Computed values

Crystal  Case  Functional  Remark  Initial-state chemical shift of the In 1s binding energy from its mean in the defect-free film [eV]  In 1s binding energy shift in the initial-state approximation, relative to the same atom without the defect [eV]
InGaZnO4 (amorphous, quench rate = 270 K/ps)  In atom (bonded to 4 O and 1 H; to 5 O without the defect; 1.95 Å from the defect) at an O vacancy holding one H (charge +1; as H on metal; the missing O was bonded to 2 In and 1 Zn; nearest metals Zn at 1.9 Å, In at 2.1 Å, In at 2.3 Å, Ga at 3.2 Å and Ga at 3.3 Å)  r2SCAN meta-GGA  not checked against measurements; a learned potential made the glass; without the cell's charged background, about 0.2 eV higher per unit of positive charge; with the core hole its sign may differ  0.22  0.69
amorphous In-Ga oxide (In:Ga = 1:1)  In atom (bonded to 7 O; to 6 O without the defect; 2.53 Å from the defect) at interstitial H (charge -1; as a hydroxyl; nearest metals Ga at 2.5 Å, Ga at 2.5 Å, Ga at 2.5 Å, In at 2.5 Å and Ga at 3.1 Å)  r2SCAN meta-GGA  not checked against measurements; a learned potential made the glass; metals trap two of the electrons, and in HSE06 such forms are almost never as stable as charge +1; includes a lasting rearrangement of the glass; without the cell's charged background, about 0.2 eV higher per unit of positive charge; with the core hole its sign may differ  0.59  0.27